First-principles data

At the r2SCAN level, interstitial H in amorphous In-Si-O with an In/Si atomic ratio of 5/1 (155-atom supercell, sample 2) (remark: a learned potential made the glass; the activation energy is too high, to judge by measurements on In-Ga-Zn oxides) shows a migration energy for long-range transport measured from the global-minimum site, charge state +1 of 1.18 eV.
According to DD-PBE0, interstitial H in amorphous In-Si-O with an In/Si atomic ratio of 14/1 (sample-averaged) (remark: a learned potential made the glass; the activation energy is too high, to judge by measurements on In-Ga-Zn oxides) has a migration energy for long-range transport measured from the global-minimum site, charge state +1 of 1.29 eV.
According to r2SCAN, interstitial H in amorphous Ga-Zn-O with an Ga/Zn atomic ratio of 1/5 (150-atom supercell, sample 2) (remark: a learned potential made the glass; the activation energy is too high, to judge by measurements) has a migration energy for long-range transport measured from the global-minimum site, charge state +1 of 1.62 eV.